DFT results

compound, space group, case, theory, result
Sc5Co2, C2/c, "(110) surface, 10.8 Å film", DFT-PBEsol, N(E) within ~0.2 eV of EF 1.064 states/eV per atom
AgSnY₂, No. 123, -, DFT-PBEsol, bulk modulus 72 GPa
kermesite (Sb2OS2), P-1, "sheet, 1 layer", BLYP+D3, ionization energy 4.88 eV
BiLaO₃, No. 14, -, MACE-MPA-0 (machine-learned potential), formation energy -2.43 eV per atom